Computed values

Task: estimate the GLLB-SC result for rubidium trisulfide (space group Cmc2₁, #36) (+0.5% biaxial strain in the (100) plane).
Answer: calculated smallest valence-to-conduction band gap at the same k-point 2.938 eV

Task: estimate the PBEsol result for the hafnium zirconium oxide Hf₃ZrO₈ (space group P4̄2m, #111) (-2.4% biaxial strain in the (001) plane).
Answer: V/N 10 Å³ per atom

Q: What does HSE06 give for cubic magnesium silicide?
A: The calculated bandgap energy is 0.6 eV.
As measured, it has a band gap of 0.78 eV (antifluorite).

Q: What does PW91 give for the rubidium tungsten oxide RbW₂O₆ (space group Fd3̄m, #227) (remark: doubtful: it includes the strain energy of another functional's geometry)?
A: The formation enthalpy is -2.2 eV per atom.